When I-4 Ni3P(110) on P63/mcm Y5Si3(10-10) is calculated with r2SCAN+rVV10, the work of separation is 3.08 J m⁻², the shortest interfacial contact distance is 2.21 angstrom and the Φ(film) − Φ(substrate) is 1.89 eV.
When HfTi on amorphous SiO2 is calculated with r2SCAN with HSE06 band edges (remark: a learned potential made the glass; doubtful), the Schottky barrier to the valence band is 5.54 eV.
When Ca₄Sb₂O(001) [I4/mmm]/Si(100) [Fd-3m], lattice match 2 is calculated with r2SCAN+rVV10 with HSE06 band edges, the valence band step from the substrate to the film is -0.492 eV and the conduction band step from the substrate to the film is -0.244 eV.
We ran r2SCAN+rVV10 on Im-3m Na(110) on I4/m Nb21S8(110) and found that its work of separation is 1.20 J m⁻², its shortest interfacial contact distance is 3.03 angstrom and its Φ(film) − Φ(substrate) is -0.673 eV.
We ran a dielectric-dependent hybrid + SOC on β-Al0.25In0.25Ga1.5O3/β-Al0.5Ga1.5O3 on β-Al0.5Ga1.5O3(−201) (remark: this method failed a lab check: barrier for holes) and found that its valence band step from the second layer to the first layer is 0.142 eV.
We ran r2SCAN+rVV10 on Pd(111) [Fm-3m]/CaMg₂N₂(0001) [P-3m1] (remark: this method failed a lab check: work of separation) and found that its work of separation is 1.79 J m⁻².
When NbGa₃(112) [I4/mmm]/AuSn(0001) [P6₃/mmc] is calculated with r2SCAN+rVV10, the work of separation is 1.83 J m⁻², the shortest interfacial contact distance is 2.51 angstrom and the Φ(film) − Φ(substrate) is 0.0539 eV.
When Ag(100) [Fm-3m]/PtSi(011) [Pnma], lattice match 3 is calculated with r2SCAN+rVV10, the work of separation is 2.16 J m⁻², the shortest interfacial contact distance is 2.43 angstrom and the Φ(film) − Φ(substrate) is -0.784 eV.